Simulation summary

Mg2Hf2Pt4SbAs3 (space group C2) was studied in HSE06 hybrid DFT (remark: doubtful: it includes the strain energy of another functional's geometry), where its mixing energy relative to MgHfPt2Sb2 and MgHfPt2As2 in the I-42d structure equals 13.05 meV atom⁻¹.